Calculated properties

- bixbyite Y₂O₃, oxygen vacancy (VO), charge +1, spin 1/2, about C1 symmetry, nucleus: Y with 5 O at 2.21 to 2.31 Å, with the most spin: r2SCAN on HSE06 geometries site spin magnetisation (Voronoi-cell integration) 0.216 electrons
- amorphous Si₃N₄ with 4.3×10¹⁴ cm⁻² NH₂ and 4.3×10¹⁴ cm⁻² NH, reaction N-H* + HfCp(NMe2)3 → N-Hf(C5H5)(NMe2)2* + HNMe2 (HfCp(NMe2)3 = (cyclopentadienyl)tris(dimethylamido)hafnium) at a full inhibitor layer of pivalic acid (bound by tBuCOOH + NH2* → C5H9O2* + NH3; 3.4 per nm²), 1.16 nm² periodic slab, gas held at 10 Pa: transition-state theory on ωB97M-V//r2SCAN+rVV10 (remark: not checked against measurements; from a constrained structure, not a true saddle; its edge-sharing tetrahedra may be unusually reactive; one patch of a glass that a learned potential made; the final products' energy is unknown; the slab has a lower form; with estimated vibrations) log10 of the net rate per site in s⁻¹ at 150 °C, ignoring competing reactions -114.1, log10 of the net rate per site in s⁻¹ at 250 °C, ignoring competing reactions -93.1, log10 of the net rate per site in s⁻¹ at 350 °C, ignoring competing reactions -78.9
- gas-phase dissociative ionization e⁻ + Cu(acac)(PH3) → Cu(PH3)⁺ + acac + 2 e⁻, acac: acetylacetonato: B2GP-PLYP-D3(BJ)//ωB97X-D3(BJ) (remark: not checked against measurements) thermochemical threshold at 0 K 10.32 eV
- Ce-substituted Pbca HfO₂ (antipolar orthorhombic), Ce/(all cations) = 6.25%, in-plane lattice fixed to the polar phase's (001) plane at 0% biaxial strain, most stable orientation of this phase, one Hf₃₀Ce₂O₆₄ special quasirandom structure: GGA-PBEsol (remark: not checked against measurements) film energy relative to the polar orthorhombic phase (Pca2_1) film -10.7 meV per formula unit
- gas-phase ion-pair formation e⁻ + ZrCl2(OEt) → ZrCl2⁻ + OEt⁺ (rearranged) + e⁻: r2SCAN-D4//ωB97X-D3(BJ) (remark: not checked against measurements) thermochemical threshold at 0 K 10.20 eV
- gas-phase elimination of atomic bromine from PtBr₂(CO)⁺ yielding PtBr(CO)⁺: ωB97M-V//ωB97X-D3(BJ) (remark: not checked against measurements) fragmentation energy at 0 K 2.11 eV
- the reaction Al(CH3)2F* → Al(CH3)2* + F* on Mo(110): rev-vdW-DF2 (remark: this method puts whole depositions too far uphill; a pose with a barely broken bond is lower) surface reaction energy ΔE, each adsorbate in its own cell 0.40 eV
- SiH2Cl2 adsorbed on hydroxylated wurtzite ZnO(10-10), with 3.0 terminal OH, 3.0 bridging OH and 3.0 H2O per nm², coverage 0.75 per nm², intact: ωB97M-V//r2SCAN+rVV10 (remark: not checked against measurements; at best metastable, as a reacted form is lower in r2SCAN+rVV10) adsorption energy (negative if bound) -1.09 eV